formula  space group  case  method  remark  result
Y$_{6}$NiBr$_{10}$  P$\bar{1}$  -  N12  -  calculated widest gap in the density of states around E$_{F}$ 0.505 eV; calculated highest occupied to lowest unoccupied eigenvalue gap 0.505 eV
Co$_{2}$Ni$_{3}$  I4/mmm  -  DFT-r2SCAN  -  enthalpy of formation -0.02 eV/atom
Ti$_{2}$NbAl$_{3}$ (10$\bar{1}$0) surface  P$\bar{3}$m1  7.8 Å film  DFT-r2SCAN  -  D(E) averaged from about 0.2 eV below to about 0.2 eV above E$_{F}$ 0.826 states/eV per atom
Hf$_{3}$C$_{2}$Sn  P6$_{3}$/mmc  neutral interstitial B atom ($\mathrm{B_{i}}$), 36-atom cell, from the pure elements  DFT-PBEsol  -  defect formation energy 2.82 eV
AuSn$_{4}$Sb (001) surface  C2/c  11.8 Å film  DFT-HSE06  -  work function 4.19 eV
Au$_{5}$Ag$_{6}$Sn (001) surface  Immm  12.3 Å film  DFT-r2SCAN  doubtful  D(E) averaged from about 0.2 eV below to about 0.2 eV above E$_{F}$ 0.257 states/eV per atom
Sc3In2Se6  C2/m  -  HSEsol  -  D(E) averaged from about 0.4 eV below to about 0.4 eV above E$_{F}$ 0.226 states/eV per atom
Sr5MgIn4  P4/mmm  (110) surface, 8.6 Å film  DFT-HSE06  -  work function 3.19 eV
eta-Ti$_{3}$N$_{2}$ (11$\bar{2}$0) surface  -  6.0 Å film  DFT (LDA)  -  work function 3.17 eV
ZrRh$_{6}$Al  P4/mmm  -  DFT-PBEsol  -  D(E) averaged from about 0.4 eV below to about 0.4 eV above E$_{F}$ 0.874 states/eV per atom
SrNi$_{3}$Si$_{2}$  P6$_{3}$/mmc  neutral Sr monovacancy ($\mathrm{V_{Sr}}$), 36-atom cell  WC  -  D(E) averaged from about 0.4 eV below to about 0.4 eV above E$_{F}$ 0.521 states/eV per atom
Ti4CoCu3  P4mm  Mo substituting for Ti (site 1 of 3), 1 in 16  DFT-r2SCAN  -  substitution energy E$_{sub}$ 0.20 eV
Hf$_{4}$AlP (101) surface  P4/mcc  6.1 Å film  DFT-PBEsol  -  D(E) averaged from about 0.2 eV below to about 0.2 eV above E$_{F}$ 0.978 states/eV per atom
CuSbSF$_{2}$  Cmcm  -  vdW-DF-cx  doubtful: it relaxed to a cell whose proportions differ from the given one's by over 8%  enthalpy of formation -1.30 eV/atom
A15 niobium-germanium  Pm$\bar{3}$n  Ti at the Ge position ($\mathrm{Ti_{Ge}}$), 1 in 8  DFT-HSE06  -  D(E) averaged from about 0.4 eV below to about 0.4 eV above E$_{F}$ 0.807 states/eV per atom
Co$_{3}$Ga$_{2}$Ge$_{2}$ (100) surface  Immm  3.9 Å film  DFT-HSE06  -  work function 4.76 eV
AgIn$_{4}$  I4/mmm  -  DFT-PBEsol  doubtful  D(E) averaged from about 0.4 eV below to about 0.4 eV above E$_{F}$ 0.399 states/eV per atom
Sr5Ga5Bi  P-6m2  -  DFT-PBEsol  -  D(E) averaged from about 0.4 eV below to about 0.4 eV above E$_{F}$ 0.322 states/eV per atom
SrPt2CuSi2  P-3m1  As substituting for Si, 1 in 8  DFT-r2SCAN  -  D(E) averaged from about 0.4 eV below to about 0.4 eV above E$_{F}$ 0.334 states/eV per atom
Cs$_{2}$TeO$_{4}$ (cesium tellurate)  I4/mmm  -  DFT-HSE06  -  calculated VBM–CBM gap 2.62 eV
GeS2  Fdd2  (010) surface, 9.4 Å film  DFT-r2SCAN  -  electron affinity 4.60 eV
Ir$_{3}$Co$_{5}$  I4/mmm  neutral Ir-on-Co antisite defect ($\mathrm{Ir_{Co}}$) (next to 6 Co and 6 Ir), 32-atom cell, Ir-rich  DFT-PBEsol  -  defect formation energy 0.17 eV
Y$_{2}$IrPd$_{3}$Ga$_{4}$  P$\bar{4}$m2  -  DFT-PBEsol  -  D(E) averaged from about 0.4 eV below to about 0.4 eV above E$_{F}$ 0.537 states/eV per atom
La$_{2}$LuScO$_{6}$  P3m1  -  SevenNet-l3i5+D3(BJ) (machine-learned potential)  -  cell volume per atom 14.1 Å3/atom